{"compound": "a-Al₀.₅₄Hf₀.₄₆O₁.₆₀₃N₀.₀₈₄", "method": "r2SCAN with HSE06's shift", "remark": "a learned potential made the glass", "calculated optical band gap (Tauc) [eV]": 5.08, "refractive index at a wavelength of 633 nm": 1.914}
{"compound": "amorphous La35Sc26Ti23Zr16 oxide", "method": "r2SCAN+rVV10", "remark": "a learned potential made the glass", "ρ [g/cm³]": 5.086, "Young's modulus [GPa]": 105, "mean number of nearest neighbours around a cation": 6.28, "bond length (mean) [Å]": 2.236, "formation energy [eV/atom]": -3.68}
{"compound": "a-Ge₂₅Sb₈Se₅₀Te₁₇", "method": "r2SCAN with HSE06's shift", "remark": "a learned potential made the glass", "refractive index at a wavelength of 1550 nm": 2.901}
{"compound": "amorphous 53.5TiO₂-39.6HfO₂-7Al₂O₃ (mol%)", "method": "r2SCAN+rVV10", "remark": "a learned potential made the glass", "ρ [g/cm³]": 6.076, "Young's modulus [GPa]": 142, "mean number of nearest neighbours around a cation": 5.91, "bond length (mean) [Å]": 1.999, "formation energy [eV/atom]": -3.46}
{"compound": "a-Sb₄₀S₃₆Te₂₄", "method": "DFT-r2SCAN", "remark": "a learned potential made the glass", "static relative permittivity εr": 30.0}
{"compound": "amorphous Sb28Ge22Si20Te30", "method": "r2SCAN with HSE06's shift", "remark": "a learned potential made the glass", "refractive index at a wavelength of 1550 nm": 4.571}
{"compound": "a-Sb₃₀Ge₁₆Te₃₉Se₁₅", "method": "r2SCAN with HSE06's shift", "remark": "a learned potential made the glass; this method failed a lab check: Tauc gap, between like materials", "calculated optical band gap (Tauc) [eV]": 0.619}
{"compound": "amorphous La51Al28Hf21 oxynitride with 47% N", "method": "DFT-r2SCAN", "remark": "a learned potential made the glass", "static relative permittivity εr": 22.7}
{"compound": "a-Hf₀.₄₁Zr₀.₃Ba₀.₁₇Al₀.₁₂O₁.₁₈N₀.₃₉₃", "method": "r2SCAN with HSE06's shift", "remark": "a learned potential made the glass", "calculated optical band gap (Tauc) [eV]": 3.70, "refractive index at a wavelength of 633 nm": 2.194}
{"compound": "a-Ge₄₂S₅₈", "method": "DFT-r2SCAN", "remark": "a learned potential made the glass", "static relative permittivity εr": 11.4}
{"compound": "amorphous 19.5Al₂O₃-37.6HfO₂-14.8Y₂O₃-28.2ZrO₂ (mol%)", "method": "r2SCAN with HSE06's shift", "remark": "a learned potential made the glass", "calculated optical band gap (Tauc) [eV]": 5.49, "refractive index at a wavelength of 633 nm": 2.005}
{"compound": "amorphous 55.2SnO₂-17.8In₂O₃-22.1ZnO-4.9Ga₂O₃ (mol%)", "method": "DFT-r2SCAN", "remark": "a learned potential made the glass", "static relative permittivity εr": 14.9}
{"compound": "amorphous Hf62Si38 oxynitride with 37% N", "method": "DFT-r2SCAN", "remark": "a learned potential made the glass", "static relative permittivity εr": 16.2}
{"compound": "a-Sb₄₃S₄₄Se₁₃", "method": "r2SCAN with HSE06's shift", "remark": "a learned potential made the glass; this method failed a lab check: Tauc gap, between like materials", "calculated optical band gap (Tauc) [eV]": 1.45}
{"compound": "a-As₂₉Si₁₂Ge₁₀Se₄₉", "method": "DFT-r2SCAN", "remark": "a learned potential made the glass", "static relative permittivity εr": 9.08}
{"compound": "a-Hf₀.₄₈Zr₀.₃₁Al₀.₂₁O₁.₇₀₃N₀.₁₂₈", "method": "r2SCAN+rVV10", "remark": "a learned potential made the glass", "ρ [g/cm³]": 7.238, "Young's modulus [GPa]": 138, "mean number of nearest neighbours around a cation": 6.02, "bond length (mean) [Å]": 2.070, "formation energy [eV/atom]": -3.45}